First-principles data

## elemental silicon-I, C at a substitutional site paired with Au at a substitutional site
hybrid DFT (HSE06) results
total magnetic moment in charge state +1: 0 Bohr magnetons
total magnetic moment in charge state 0: 1 Bohr magnetons
total magnetic moment in charge state -1: 2 Bohr magnetons

## hexagonal perovskite Ba$_5$Ta$_4$O$_{15}$, substitutional Ti on the Ta site, Wyckoff position 2d (1/3, 2/3, 0.9)
hybrid DFT (HSE06) results
(2-/1-) thermodynamic transition level above the valence band edge: 3.82 eV
(2-/1-) thermodynamic transition level below the conduction band edge: 0.71 eV

## AgGa$_2$AsSe$_2$ in I$\bar{4}$m2, #119, substitutional F on the Se site, in the growth regime where the defect forms most readily
r2SCAN+rVV10 with HSE06 band edges results
energy of defect formation with the Fermi level at the gap centre: 1.62 eV

## cubic ZnIn2S4 in Fd-3m, Zn vacancy
r2SCAN with HSE06 band edges results
remark: further charges may be stable
emission FWHM at 300 K for hole capture in charge state +1: 0.48 eV

## AgZn$_2$InS$_4$ in I$\bar{4}$2m, #121, substitutional N on the S site
r2SCAN with HSE06 band edges results
number of unpaired electrons per defect of charge 0: 1
number of unpaired electrons per defect of charge -1: 0.00

## KInTe2 in I4/mcm, (110) surface, ending in half a plane of K over Te, from the bulk band edges
r2SCAN+rVV10 results
conduction band minimum below the vacuum level: 2.27 eV

## Bi$_2$(SeO$_3$)$_2$(SeO$_4$) in C2/c, #15, (100) slab, O termination above O and Bi, from the bulk band edges
hybrid DFT (HSE06) results
IP: 7.96 eV

## Ho$_3$PON$_4$ in I4/mcm, #140, (112) slab, half a plane of P$_2$O$_2$ termination above N, from the bulk band edges
hybrid DFT (HSE06) results
remark: 4f levels left out
conduction band minimum below the vacuum level: 2.11 eV

## Hf$_3$N$_4$ (trihafnium tetranitride) in C2/m, #12, N self-interstitial
hybrid DFT (HSE06) results
remark: further charges may be stable
(1-/0) thermodynamic transition level above the valence band edge: 1.83 eV
(1-/0) thermodynamic transition level below the conduction band edge: 0.05 eV

## ZrO2 in Pca21, interstitial Mg
hybrid DFT (HSE06) results
remark: further charges may be stable
(1+/2+) thermodynamic transition level above the valence band edge: 4.76 eV
(1+/2+) thermodynamic transition level below the conduction band edge: 0.74 eV

## CaFeF$_5$ in P2$_1$/c, #14, (10$\bar{4}$) slab, 2 F termination above CaFeF
r2SCAN+U results
magnetic moment within the atomic spheres of the uppermost Fe atoms: 3.97 Bohr magnetons

## Ba5SrO6 in C2/m, La on Ba's site, site 4g at 0 0.34 0
DD-RSH-CAM results
(0/1+) thermodynamic transition level above the valence band edge: 4.78 eV
(0/1+) thermodynamic transition level below the conduction band edge: 0.00 eV

## YHg2 in P6/mmm, (0001) surface, ending in 2 Hg over Y
DFT (r2SCAN) results
work function: 4.28 eV

## KNb$_3$O$_8$ (potassium triniobate) in Cmcm, #63, K vacancy
r2SCAN with HSE06 band edges results
remark: further charges may be stable
(1-/0) thermodynamic transition level above the valence band edge: 0.93 eV
(1-/0) thermodynamic transition level below the conduction band edge: 3.19 eV

## zinc-blende cadmium(II) telluride, interstitial O diffusion, charge state 0
DFT (r2SCAN) results
remark: this method missed its lab check
migration energy for three-dimensional diffusion: 0.93 eV

## Ca$_8$AsP$_3$I$_4$ in R$\bar{3}$m, #166, I vacancy, Wyckoff position 9d at (0.5, 0, 0.5)
r2SCAN+rVV10 with HSE06 band edges results
number of unpaired electrons per defect of charge +1: 0.00
number of unpaired electrons per defect of charge 0: 1

## Li$_3$Sr$_3$Ni$_4$N$_4$ in Immm, #71, (101) slab, half a plane of Sr termination above Li
DFT (r2SCAN) results
outward relaxation of surface Sr atoms relative to the slab center: -0.32 angstrom

## Nb5Pd4P4 in I4/m
DFT (r2SCAN) results
distance between the nearest palladium and phosphorus atoms: 2.36 angstrom
distance between the nearest niobium and phosphorus atoms: 2.58 angstrom

## BaZr(BO$_3$)$_2$ (barium zirconium borate) in R$\bar{3}$c, #167, (01$\bar{1}$2) slab, O termination above half a plane of Ba and B
DFT (r2SCAN) results
surface energy σ: 0.86 J m⁻²

## delta-germanium disulphide, S vacancy, position 16d, fractional coordinates 0, 0.25, 0.01, growth limit with the lowest E$_{form}$ for this defect
r2SCAN+rVV10 with HSE06 band edges results
remark: further charges may be stable
energy of formation for net charge +2 with the electron chemical potential at the VBM: -0.60 eV
energy of formation for net charge +1 with the electron chemical potential at the VBM: 0.72 eV
energy of formation for net charge 0 with the electron chemical potential at the VBM: 0.93 eV
energy of formation for net charge -1 with the electron chemical potential at the VBM: 3.36 eV
energy of formation for net charge -2 with the electron chemical potential at the VBM: 6.40 eV

## Ni$_2$Ta$_9$S$_6$ in P$\bar{6}$2m, #189, dilute substitutional O on the S site
DFT (r2SCAN) results
remark: with a chemical potential of -2.06 eV for the replaced atom
enthalpy of solution from the pure element: -3.53 eV

## LuMoO$_4$Br in P$\bar{1}$, #2, (010) slab, OBr termination above LuO
DFT (r2SCAN) results
outward relaxation of surface O atoms relative to the slab center: -0.17 angstrom
outward relaxation of surface Br atoms relative to the slab center: 0.12 angstrom

## olivine-type magnesium thioaluminate, (100) slab, Mg termination above 2 S
DFT (r2SCAN) results
occupied surface-state energy relative to the VBM: 0.27 eV
isotropic surface stress f (tensile positive): -1.8 N/m

## Ag$_3$Sn$_2$Si$_3$P$_6$ in I$\bar{4}$3m, #217, substitutional As on the P site, in the growth regime where the defect forms most readily
r2SCAN with HSE06 band edges results
energy of formation for net charge 0 with the electron chemical potential at the VBM: -0.05 eV

## ZnAlAsS in R3m, Al vacancy
r2SCAN with HSE06 band edges results
zero-phonon line for electron capture in charge state +3: 1.46 eV
Franck–Condon shift for electron capture at charge +3: 0.63 eV
PL band maximum ħω_max for radiative capture of a CBM electron in charge state +3: 0.84 eV
full width at half maximum of the emission band at 300 K for electron capture at charge +3: 0.43 eV

## corundum (aluminum(III) oxide), substitutional Ti on the Al site paired with substitutional C on the Al site
hybrid DFT (HSE06) results
remark: C_Al–Ti_Al(0) has rearranged away from the named sites
binding energy of the complex ((C$_{\mathrm{Al}}$–Ti$_{\mathrm{Al}}$)$^{0}$ formed from C$_{\mathrm{Al}}^{0}$ + Ti$_{\mathrm{Al}}^{0}$, energy released on pairing): 1.32 eV

## rock-salt PbTe in Fm-3m, (100) surface, ending in PbTe over PbTe
r2SCAN+rVV10 results
isotropic surface stress f (tensile positive): 0.1 N/m

## petedunnite (CaZnSi$_2$O$_6$), substitutional P on the Si site, in the growth regime where the defect forms most readily
r2SCAN with HSE06 band edges results
energy of formation for net charge +1 with the electron chemical potential at the VBM: -2.46 eV
energy of formation for net charge -1 with the electron chemical potential at the VBM: 6.83 eV

## Mn3GeC in Pm-3m, (100) surface, ending in Mn2C over MnGe
DFT (r2SCAN) results
work function: 4.36 eV

## ZnSiSb$_2$ in I$\bar{4}$2d, #122, (101) slab, half a plane of Sb termination above Zn, Sb and Si, from the bulk band edges
hybrid DFT (HSE06) results
IP: 4.53 eV

## Sr$_2$SnO$_4$ (distrontium stannate) in Cmce, #64, (001) slab, half a plane of O termination above O
DFT (r2SCAN) results
surface energy σ: 1.08 J m⁻²

## Sr$_3$P$_6$O$_6$N$_8$ in P$\bar{3}$, #147, small hole polaron
DFT (r2SCAN) results
E$_{trap}$: 0.29 eV
trap level above the valence band edge: 1.45 eV
lattice distortion energy: 1.16 eV